Calculated properties

Crystal & Symmetry & Case & Theory & Solution energy of Ga on the B site [eV] & B-site substitutional solution enthalpy of Ga at solute saturation [eV] & ΔV per Ga-for-B substitution [Å^3] & Ga_B–vacancy binding energy [eV] \\
\hline
PtB & R-3m, rhombohedral & dilute-limit Ga incorporation & r2SCAN & 0.72 & 1.76 & 9.0 & 0.41 \\